DFT results

1. freestanding 6-cation-layer (100) slab cleaved from bulk C2/m β-Ga2O3, indexed on a 12.2 × 3.0 × 5.8 Å cell, 2×1 cell, bare, doped with 2 Zn for Ga and 1 O vacancy per 35 Å² cell, dopants in the outermost cation layer: LDA on r2SCAN+rVV10 geometries (remark: the same calculation in r2SCAN+rVV10 missed its lab check) Zn dopant segregation energy from the center of the film (negative favors segregation) -0.455 eV per Zn
2. vacuum-separated ZrO2 (100) slab containing 6 cation planes and constructed from the non-centrosymmetric orthorhombic structure (space group Pca2_1), polar axis c, 1×2 cell, bare, doped with 1 Zn for Zr and 1 O vacancy per 51 Å² cell, dopants in the outermost cation layer: PBEsol on r2SCAN+rVV10 geometries (remark: the same calculation in r2SCAN+rVV10 missed its lab check; the doped film is only metastable with the dopants in the middle; includes a rearrangement of a face with the dopants in the middle) Zn dopant segregation energy from the center of the film (negative favors segregation) -1.611 eV per Zn